Calculated properties

Q: What does PBE0-D3(BJ)/SMD//B3LYP-D4 with 12 explicit outer waters give for the aqueous equilibrium [Sc(H2O)7]³⁺ + Cl⁻ ⇌ [ScCl(H2O)5]²⁺ + 2 H2O (remark: the same calculation in ωB97M-V/SMD missed its lab check; the method's mean absolute error on like measurements is 3.3 log units)?
A: The lg K for complex formation at 25 °C is -0.5.